{"compound": "NaGeAsO5", "space_group": "C2/c, No. 15", "method": "r2SCAN meta-GGA", "formation enthalpy [eV atom⁻¹]": -1.65}
{"compound": "NiAu2(NH3)2(CN)4", "space_group": "C2/c, No. 15", "method": "r2SCAN+rVV10", "11 component of the elastic stiffness tensor in Voigt notation [GPa]": 87.4, "12 component of the elastic stiffness tensor in Voigt notation [GPa]": 24.1, "13 component of the elastic stiffness tensor in Voigt notation [GPa]": 46.0, "22 component of the elastic stiffness tensor in Voigt notation [GPa]": 24.9, "23 component of the elastic stiffness tensor in Voigt notation [GPa]": 12.5, "33 component of the elastic stiffness tensor in Voigt notation [GPa]": 69.6}
{"compound": "CuCo3(PO4)4", "space_group": "Pm, No. 6", "method": "r2SCAN+U", "11 component of the elastic stiffness tensor in Voigt notation [GPa]": 107, "12 component of the elastic stiffness tensor in Voigt notation [GPa]": 1.7, "13 component of the elastic stiffness tensor in Voigt notation [GPa]": 44.9, "22 component of the elastic stiffness tensor in Voigt notation [GPa]": 191, "23 component of the elastic stiffness tensor in Voigt notation [GPa]": 1.5, "33 component of the elastic stiffness tensor in Voigt notation [GPa]": 139}
{"compound": "NbRh2Zn", "space_group": "Pmmn, No. 59", "method": "r2SCAN meta-GGA", "density [g cm⁻³]": 10.4}
{"compound": "AuRhTe2", "space_group": "R-3m, No. 166", "method": "r2SCAN+rVV10", "per-atom electron population of the occupied Au(5d) states": 9.7, "barycentre of the filled part of the Au 5d band referenced to the Fermi energy [eV]": -3.81, "per-atom electron population of the occupied Rh(4d) states": 8.3, "barycentre of the filled part of the Rh 4d band referenced to the Fermi energy [eV]": -3.10, "per-atom electron population of the occupied Te(5s) states": 1.8, "barycentre of the filled part of the Te 5s band referenced to the Fermi energy [eV]": -12.18}
{"compound": "YPdAl11", "space_group": "C2/m, No. 12", "method": "r2SCAN meta-GGA", "imaginary part of the interband dielectric function at 3 eV": 14, "imaginary part of the interband dielectric function at 5 eV": 4.3}
{"compound": "Cs2RbInBi2", "space_group": "Ibam, No. 72", "method": "r2SCAN+rVV10 shifted to the HSE06 gap", "RI at 589 nm (along a)": 2.92, "nb(589 nm)": 2.88, "refractive index nc at 589 nm": 3.50}
{"compound": "Ti5NbO12", "space_group": "C2/m, No. 12", "method": "HSE06 hybrid DFT", "theoretical single-spin-channel band gap [eV]": 3.61}
{"compound": "Na3NpPu2Se6", "space_group": "C2/m", "system": "237Np Mössbauer spectrum", "method": "r2SCAN+rVV10", "Np Mössbauer shift δ (w.r.t. NpAl2) [mm/s]": 22}
{"compound": "Dy3NSe3", "space_group": "Pnma, No. 62", "method": "r2SCAN meta-GGA", "per-atom electron population of the occupied Dy(5d) states": 1.5, "normalized first moment of the occupied Dy 5d projected density of states about the VBM [eV]": -2.31, "per-atom electron population of the occupied N(2p) states": 4.1, "normalized first moment of the occupied N 2p projected density of states about the VBM [eV]": -1.67, "per-atom electron population of the occupied Se(4p) states": 4.7, "normalized first moment of the occupied Se 4p projected density of states about the VBM [eV]": -2.19}
{"compound": "Sr3Al2P4", "space_group": "Pnnm, No. 58", "method": "r2SCAN+rVV10", "44 component of the elastic stiffness tensor in Voigt notation [GPa]": 54.6, "55 component of the elastic stiffness tensor in Voigt notation [GPa]": 39.4, "66 component of the elastic stiffness tensor in Voigt notation [GPa]": 32.3}
{"compound": "TlCuScF6", "space_group": "C2, No. 5", "method": "HSE06 hybrid DFT", "theoretical energy gap [eV]": 4.25}
{"compound": "Y2Au4Al3", "space_group": "Cmce", "method": "r2SCAN meta-GGA", "color coordinate L*": 82, "CIE a*": 1, "b* (CIELAB color)": 11, "CIE 1976 a,b chroma": 11}
{"compound": "MgPt2Ga2", "space_group": "Pmmn", "method": "r2SCAN meta-GGA", "44 component of the elastic stiffness tensor in Voigt notation [GPa]": 47.7, "55 component of the elastic stiffness tensor in Voigt notation [GPa]": 59.0, "66 component of the elastic stiffness tensor in Voigt notation [GPa]": 33.7}
{"compound": "Sc4MgO", "space_group": "C2/c, No. 15", "method": "r2SCAN meta-GGA", "bulk modulus B [GPa]": 67}
{"compound": "K2TlSbCl6", "space_group": "R3", "method": "r2SCAN+rVV10", "formation enthalpy [eV atom⁻¹]": -1.58}
{"compound": "ordered Ti2Ga0.5Al0.5", "space_group": "C2/m, No. 12", "method": "r2SCAN meta-GGA", "bare conduction-electron plasma energy Ep [eV]": 3.16, "minimum unscreened ħω_p over polarizations [eV]": 2.27, "lowest plasmon energy [eV]": 16.76, "solar absorptance at zero transmittance [%]": 42, "T_vis of a 10 nm film [%]": 20, "bandwidth of hyperbolic dispersion [eV]": 0.00}
{"compound": "SrB2Cl8", "space_group": "C2/c, No. 15", "method": "r2SCAN+rVV10", "theoretical Eg (direct) [eV]": 6.05}
{"compound": "Ca3Ni3PdO8", "space_group": "R-3m", "method": "r2SCAN+U shifted to the HSE06 gap", "E_onset (direct absorption, α = 1/μm) [eV]": 3.52, "theoretical absorption onset relative to the band gap [eV]": 0.62, "E_onset (direct absorption, α = 10/μm) [eV]": 4.05, "absorption coefficient at 589 nm from direct transitions [per μm]": 0.00, "ideal PCE at 0.5 μm absorber thickness (direct transitions only) [%]": 1.3}
{"compound": "ordered Sr3Sb1.5As0.5", "space_group": "P2_1/c, No. 14", "method": "r2SCAN+rVV10", "first-neighbor distance r(Sr–As) [Å]": 3.02, "first-neighbor distance r(Sr–Sb) [Å]": 3.19}
{"compound": "Cs2K4Cu2O5", "space_group": "C2/m, No. 12", "method": "r2SCAN meta-GGA", "net magnetization [μ_B/atom]": 0.00}
{"compound": "SrCaBi", "space_group": "P4/nmm, No. 129", "method": "r2SCAN+rVV10", "color coordinate L*": 63, "CIE a*": 6, "b* (CIELAB color)": -10, "CIE 1976 a,b chroma": 12}
{"compound": "Rb3La2CeTe6", "space_group": "C2/m, No. 12", "method": "r2SCAN+rVV10", "formation enthalpy [eV atom⁻¹]": -1.72}
{"compound": "VSb2 (vanadium diantimonide)", "space_group": "I4/mcm, No. 140", "method": "r2SCAN meta-GGA", "intensity reflection coefficient at 450 nm [%]": 57, "intensity reflection coefficient at 550 nm [%]": 55, "intensity reflection coefficient at 633 nm [%]": 54, "intensity reflection coefficient at 650 nm [%]": 53}